[HSE06 on r2SCAN geometries] amorphous InGaZnO4 quenched at 3 K/ps, Zn atom (bonded to 4 O; to 5 O without the defect; 2.53 Å from the defect) at an O vacancy holding two H (charge +2; as one H on metal and a hydroxyl; the missing O was bonded to 1 In, 1 Ga and 1 Zn; nearest metals In at 2.0 Å, Ga at 2.0 Å, Zn at 2.5 Å, Zn at 2.9 Å and Ga at 2.9 Å) (remark: such values missed their lab check; a learned potential made the glass): C_Q (e²qQ/h) of ⁶⁷Zn = 17.3 MHz